First-principles data

With r2SCAN+rVV10, we obtain for a (100)-oriented surface of ordered ZnSnSb₁.₅As₀.₅ (space group C2, no. 5) a surface energy σ of 0.69 J m-2.
With r2SCAN+rVV10, we obtain for a (0001)-oriented surface of Na₂Pt₃Sb₂O₁₂ (space group P1̄, no. 2) a valence band maximum below the vacuum level of 6.49 eV.
With DFT-HSE06, we obtain for Cu2CdTiSe4 (space group I-42m) an E_form of -0.72 eV/atom.
With r2SCAN+rVV10, we obtain for ZrSnSe₃ (zirconium tin selenide) (space group R3̄, no. 148) an E_form of -1.04 eV/atom.
With DFT-r2SCAN, we obtain for CsAuSi2Br6 (space group Pa-3) a density ρ of 4.20 g/cm^3, an energy above the convex hull of competing phases of 18 meV/atom and an energy of cohesion of 3.11 eV/atom.
Calculations on Sn4S5 (space group I4/m) with r2SCAN+rVV10 yield an atomic volume of 24.0 Å3/atom.
With DFT-r2SCAN, we obtain for SrAl₄C₂N₂ (space group P4₂/m, no. 84) a modulus of elasticity in shear of 107 GPa and an elastic modulus of 261 GPa.
With G0W0 with the Bethe-Salpeter equation (from r2SCAN), we obtain for Cd₂GaF₇ (cadmium gallium fluoride) (space group Pnma, no. 62) a computed Eg^opt (G0W0+BSE) of 6.49 eV, an energy of the lowest-lying direct excitonic state at the G₀W₀+BSE level of 6.56 eV and a computed binding energy of the exciton associated with the optical gap of 0.93 eV.